First-principles data

According to r²SCAN, Pd8GaSn2 (space group Immm) has a ratio of absorption cross-section to particle volume for a small sphere suspended in water at wavelengths of 400 to 700 nm of 20 μm²/μm³ and a ratio of absorption cross-section to particle volume for a small sphere suspended in water at wavelengths of 700 to 1350 nm of 4.4 μm²/μm³. At the r²SCAN level, PtCo (space group Pmma, No. 51) shows a ratio of absorption cross-section to particle volume for a small sphere suspended in water at wavelengths of 400 to 700 nm of 12 μm²/μm³ and a ratio of absorption cross-section to particle volume for a small sphere suspended in water at wavelengths of 700 to 1350 nm of 3.5 μm²/μm³. According to r²SCAN, Rh$_5$Ta$_4$ (space group I4/mmm, No. 139) has a ratio of absorption cross-section to particle volume for a small sphere suspended in water at wavelengths of 400 to 700 nm of 7.5 μm²/μm³ and a ratio of absorption cross-section to particle volume for a small sphere suspended in water at wavelengths of 700 to 1350 nm of 3.6 μm²/μm³. At the r²SCAN level, SnInPtCa (space group Amm2, No. 38) shows a ratio of absorption cross-section to particle volume for a small sphere suspended in water at wavelengths of 400 to 700 nm of 17 μm²/μm³ and a ratio of absorption cross-section to particle volume for a small sphere suspended in water at wavelengths of 700 to 1350 nm of 6.2 μm²/μm³. According to r²SCAN, TaNb5 (space group Cmmm) has a ratio of absorption cross-section to particle volume for a small sphere suspended in water at wavelengths of 400 to 700 nm of 13 μm²/μm³ and a ratio of absorption cross-section to particle volume for a small sphere suspended in water at wavelengths of 700 to 1350 nm of 4.6 μm²/μm³. At the r²SCAN level, CuSrBaGe$_3$ (space group Fmmm, No. 69) shows a ratio of absorption cross-section to particle volume for a small sphere suspended in water at wavelengths of 400 to 700 nm of 13 μm²/μm³ and a ratio of absorption cross-section to particle volume for a small sphere suspended in water at wavelengths of 700 to 1350 nm of 4.9 μm²/μm³. At the r²SCAN level, Hf$_4$GeC$_3$ (space group P6$_3$/mmc, No. 194) shows a ratio of absorption cross-section to particle volume for a small sphere suspended in water at wavelengths of 400 to 700 nm of 16 μm²/μm³ and a ratio of absorption cross-section to particle volume for a small sphere suspended in water at wavelengths of 700 to 1350 nm of 5.5 μm²/μm³. According to r²SCAN, cubic Laves phase PuNi2 (space group Fd-3m) has a ratio of absorption cross-section to particle volume for a small sphere suspended in water at wavelengths of 400 to 700 nm of 11 μm²/μm³ and a ratio of absorption cross-section to particle volume for a small sphere suspended in water at wavelengths of 700 to 1350 nm of 3.1 μm²/μm³. According to r²SCAN, Sc$_2$BiO$_2$ (space group I4/mmm, No. 139) has a ratio of absorption cross-section to particle volume for a small sphere suspended in water at wavelengths of 400 to 700 nm of 19 μm²/μm³ and a ratio of absorption cross-section to particle volume for a small sphere suspended in water at wavelengths of 700 to 1350 nm of 11 μm²/μm³. At the r²SCAN level, AlAgAu$_2$ (space group Imm2, No. 44) shows a ratio of absorption cross-section to particle volume for a small sphere suspended in water at wavelengths of 400 to 700 nm of 20 μm²/μm³ and a ratio of absorption cross-section to particle volume for a small sphere suspended in water at wavelengths of 700 to 1350 nm of 2.7 μm²/μm³. At the r²SCAN level, ZnNi$_2$As (space group P2$_1$/c, No. 14) shows a ratio of absorption cross-section to particle volume for a small sphere suspended in water at wavelengths of 400 to 700 nm of 15 μm²/μm³ and a ratio of absorption cross-section to particle volume for a small sphere suspended in water at wavelengths of 700 to 1350 nm of 5.2 μm²/μm³. At the r²SCAN level, NiCoSc$_2$ (space group Fm$\bar{3}$m, No. 225) shows a ratio of absorption cross-section to particle volume for a small sphere suspended in water at wavelengths of 400 to 700 nm of 17 μm²/μm³ and a ratio of absorption cross-section to particle volume for a small sphere suspended in water at wavelengths of 700 to 1350 nm of 7.2 μm²/μm³. At the r²SCAN level, Tb3Ir2Ge3 (space group Cmcm) shows a ratio of absorption cross-section to particle volume for a small sphere suspended in water at wavelengths of 400 to 700 nm of 14 μm²/μm³ and a ratio of absorption cross-section to particle volume for a small sphere suspended in water at wavelengths of 700 to 1350 nm of 6.6 μm²/μm³. According to r²SCAN, Sc2NiIr (space group P4/mmm) has a ratio of absorption cross-section to particle volume for a small sphere suspended in water at wavelengths of 400 to 700 nm of 21 μm²/μm³ and a ratio of absorption cross-section to particle volume for a small sphere suspended in water at wavelengths of 700 to 1350 nm of 6.4 μm²/μm³. At the r²SCAN level, RhWNb$_4$ (space group P2/m, No. 10) shows a ratio of absorption cross-section to particle volume for a small sphere suspended in water at wavelengths of 400 to 700 nm of 12 μm²/μm³ and a ratio of absorption cross-section to particle volume for a small sphere suspended in water at wavelengths of 700 to 1350 nm of 2.7 μm²/μm³. According to r²SCAN+rVV10, LaCa$_4$Se$_5$ (space group I4/mmm, No. 139) has a ratio of absorption cross-section to particle volume for a small sphere suspended in water at wavelengths of 400 to 700 nm of 2.4 μm²/μm³ and a ratio of absorption cross-section to particle volume for a small sphere suspended in water at wavelengths of 700 to 1350 nm of 14 μm²/μm³. According to r²SCAN, Sc6Ru5Sb (space group Immm) has a ratio of absorption cross-section to particle volume for a small sphere suspended in water at wavelengths of 400 to 700 nm of 14 μm²/μm³ and a ratio of absorption cross-section to particle volume for a small sphere suspended in water at wavelengths of 700 to 1350 nm of 5.9 μm²/μm³. According to r²SCAN, Mg4InGa2 (space group R-3m) has a ratio of absorption cross-section to particle volume for a small sphere suspended in water at wavelengths of 400 to 700 nm of 7.0 μm²/μm³ and a ratio of absorption cross-section to particle volume for a small sphere suspended in water at wavelengths of 700 to 1350 nm of 1.9 μm²/μm³. According to r²SCAN, Ga$_3$Ba$_2$Si (space group Fmmm, No. 69) has a ratio of absorption cross-section to particle volume for a small sphere suspended in water at wavelengths of 400 to 700 nm of 12 μm²/μm³ and a ratio of absorption cross-section to particle volume for a small sphere suspended in water at wavelengths of 700 to 1350 nm of 4.4 μm²/μm³. According to r²SCAN, ZnHf$_4$P (space group I422, No. 97) has a ratio of absorption cross-section to particle volume for a small sphere suspended in water at wavelengths of 400 to 700 nm of 15 μm²/μm³ and a ratio of absorption cross-section to particle volume for a small sphere suspended in water at wavelengths of 700 to 1350 nm of 5.8 μm²/μm³. According to r²SCAN, CoHf$_2$ (space group C2/m, No. 12) has a ratio of absorption cross-section to particle volume for a small sphere suspended in water at wavelengths of 400 to 700 nm of 13 μm²/μm³ and a ratio of absorption cross-section to particle volume for a small sphere suspended in water at wavelengths of 700 to 1350 nm of 4.4 μm²/μm³. According to r²SCAN, Sn$_2$CuNiLa (space group P4/nmm, No. 129) has a ratio of absorption cross-section to particle volume for a small sphere suspended in water at wavelengths of 400 to 700 nm of 17 μm²/μm³ and a ratio of absorption cross-section to particle volume for a small sphere suspended in water at wavelengths of 700 to 1350 nm of 8.5 μm²/μm³. At the r²SCAN level, CoVB$_3$ (space group Cmcm, No. 63) shows a ratio of absorption cross-section to particle volume for a small sphere suspended in water at wavelengths of 400 to 700 nm of 13 μm²/μm³ and a ratio of absorption cross-section to particle volume for a small sphere suspended in water at wavelengths of 700 to 1350 nm of 4.2 μm²/μm³. At the r²SCAN level, Mg2Rh4Zn2B (space group I4/mmm) shows a ratio of absorption cross-section to particle volume for a small sphere suspended in water at wavelengths of 400 to 700 nm of 20 μm²/μm³ and a ratio of absorption cross-section to particle volume for a small sphere suspended in water at wavelengths of 700 to 1350 nm of 5.6 μm²/μm³. At the r²SCAN+rVV10 level, Y4SnPSe2 (space group P2/m) shows a ratio of absorption cross-section to particle volume for a small sphere suspended in water at wavelengths of 400 to 700 nm of 15 μm²/μm³ and a ratio of absorption cross-section to particle volume for a small sphere suspended in water at wavelengths of 700 to 1350 nm of 9.5 μm²/μm³. At the r²SCAN level, Mn$_3$WHf$_2$ (space group R$\bar{3}$m, No. 166) shows a ratio of absorption cross-section to particle volume for a small sphere suspended in water at wavelengths of 400 to 700 nm of 10 μm²/μm³ and a ratio of absorption cross-section to particle volume for a small sphere suspended in water at wavelengths of 700 to 1350 nm of 3.6 μm²/μm³. According to r²SCAN, MoPd2Au (space group R3m) has a ratio of absorption cross-section to particle volume for a small sphere suspended in water at wavelengths of 400 to 700 nm of 13 μm²/μm³ and a ratio of absorption cross-section to particle volume for a small sphere suspended in water at wavelengths of 700 to 1350 nm of 3.9 μm²/μm³. According to r²SCAN, AlNiCo$_3$Ge$_3$ (space group R3, No. 146) has a ratio of absorption cross-section to particle volume for a small sphere suspended in water at wavelengths of 400 to 700 nm of 12 μm²/μm³ and a ratio of absorption cross-section to particle volume for a small sphere suspended in water at wavelengths of 700 to 1350 nm of 3.9 μm²/μm³. According to r²SCAN, CuRhCa$_2$ (space group P2$_1$/m, No. 11) has a ratio of absorption cross-section to particle volume for a small sphere suspended in water at wavelengths of 400 to 700 nm of 21 μm²/μm³ and a ratio of absorption cross-section to particle volume for a small sphere suspended in water at wavelengths of 700 to 1350 nm of 6.7 μm²/μm³. At the r²SCAN level, Ga$_6$Sc$_2$La (space group P6/mmm, No. 191) shows a ratio of absorption cross-section to particle volume for a small sphere suspended in water at wavelengths of 400 to 700 nm of 14 μm²/μm³ and a ratio of absorption cross-section to particle volume for a small sphere suspended in water at wavelengths of 700 to 1350 nm of 4.9 μm²/μm³. At the r²SCAN level, Al$_3$AgY$_3$Si$_2$ (space group P$\bar{6}$2m, No. 189) shows a ratio of absorption cross-section to particle volume for a small sphere suspended in water at wavelengths of 400 to 700 nm of 12 μm²/μm³ and a ratio of absorption cross-section to particle volume for a small sphere suspended in water at wavelengths of 700 to 1350 nm of 4.0 μm²/μm³. At the r²SCAN level, Y$_2$CBi (space group P6$_3$/mmc, No. 194) shows a ratio of absorption cross-section to particle volume for a small sphere suspended in water at wavelengths of 400 to 700 nm of 23 μm²/μm³ and a ratio of absorption cross-section to particle volume for a small sphere suspended in water at wavelengths of 700 to 1350 nm of 5.6 μm²/μm³.